Crystal, Space group, Case, Method, Remark, Result
Cs2Ac2ZrSe6 (cesium actinium zirconium selenide), C2/m, Cr(Zr), r2SCAN+rVV10 with HSE06 band edges, -, "zero-phonon line for electron capture in charge state +1 1.96 eV; Franck-Condon shift d_FC for capture of an electron by a center of charge +1 1.27 eV; mean phonon energy E_ph for capture of an electron by the +1 charge state 23 meV; classical barrier for nonradiative electron capture in the +1 charge state 0.09 eV; free-to-bound emission peak (radiative electron capture, initial q = +1) 0.69 eV; emission FWHM at 300 K for electron capture in charge state +1 0.62 eV"
YIn3S6 (yttrium indium sulfide), P21/m, "Zr(Y), growth conditions giving the lowest defect formation energy", r2SCAN with HSE06 band edges, further charges may be stable, ΔE_f(q = +2) with the Fermi energy at the VBM -0.79 eV; ΔE_f(q = +1) with the Fermi energy at the VBM -1.00 eV; ΔE_f(q = 0) with the Fermi energy at the VBM 0.97 eV